DFT results

r2SCAN+rVV10 gives Na9RhSi6O18 (Pc) a magnetic moment per atom of 0.00 Bohr magnetons per atom.
DFT-HSE06 gives ScMgNiIn (F-43m) a magnetic moment per atom of 0.00 Bohr magnetons per atom.
DFT-r2SCAN predicts that TiNiGe (Pnma) has a magnetic moment per atom of 0.00 Bohr magnetons per atom.
DFT-r2SCAN gives Rb3MgTiBr9 (P6322) a magnetic moment per atom of 0.00 Bohr magnetons per atom.
DFT-r2SCAN gives antiperovskite Sr3SbN a magnetic moment per atom of 0.00 Bohr magnetons per atom.
r2SCAN+rVV10 predicts that Tl3Al5As8 (P-4) has a magnetic moment per atom of 0.00 Bohr magnetons per atom.
r2SCAN+rVV10 gives WO2 (tungsten dioxide) (Pbcn) a magnetic moment per atom of 0.00 Bohr magnetons per atom.
DFT-r2SCAN gives CaCu4Si3 (P4/mmm) a magnetic moment per atom of 0.00 Bohr magnetons per atom.
DFT-r2SCAN predicts that Ti2InN (P63/mmc) has a magnetic moment per atom of 0.00 Bohr magnetons per atom.
rev-vdW-DF2 predicts that BiTe5 (Cmcm) has a magnetic moment per atom of 0.00 Bohr magnetons per atom.
DFT-r2SCAN predicts that LiNd2O3 (Immm) (remark: 4f moments left out) has a magnetic moment per atom of 0.00 Bohr magnetons per atom.
DFT-r2SCAN predicts that CsK2Fe8Te8 (Cm) has a magnetic moment per atom of 0.00 Bohr magnetons per atom.